Calculated properties

We ran PBEsol on C2 Mg1 N4 Zn1 (space group R-3m) (m/n superlattice, m = 2, n = 2) and found that its average electron effective mass is 1.13 m_e.

When delafossite AgAlO2 (space group R-3m) is calculated with r2SCAN, the average electron effective mass is 0.51 m_e.